Within transition-state theory on ωB97M-V//r2SCAN+rVV10, the reaction O-[C10H23Si]* + Ru(EtCp)2 → O-Ru(EtCp)* + [C10H23Si]EtCp (Ru(EtCp)2 = bis(ethylcyclopentadienyl)ruthenium) at a full inhibitor layer of (dimethylamino)dimethyl(octyl)silane (bound by SiMe2(nOct)(NMe2) + H* → SiC10H23* + C2H7N; 0.7 per nm²) on methylated amorphous SiO2 with 2.8 Si-CH3/nm² and 1.4 OH/nm² (model of SiOCH) (1.45 nm² cell, gas at 10 Pa) (remark: not checked against measurements; a higher saddle may lie on the way; from a constrained structure, not a true saddle; one patch of a glass that a learned potential made; the slab may have a lower form; with estimated vibrations) is found to have a log10 k_fwd (k_fwd in s⁻¹, adsorbed reactant) at 250 °C of -22.2.
The reaction N-[C6H12BO2]* + MoCl5 → N-MoCl4* + [C6H12BO2]Cl at a full inhibitor layer of pinacolborane (bound by HBpin + H* → BC6H12O2* + H2; 1.7 per nm²) on a-Si3N4 with 4.3 NH2/nm² and 4.3 NH/nm² (1.16 nm² cell, gas at 10 Pa) was studied in transition-state theory on HSE06-D3(BJ)//r2SCAN+rVV10 (remark: not checked against measurements; its edge-sharing tetrahedra may be unusually reactive; its electronic state is in doubt; one patch of a glass that a learned potential made; the slab has a lower form; with estimated vibrations), where its log10 k_fwd (k_fwd in s⁻¹, adsorbed reactant) at 400 °C equals -2.9.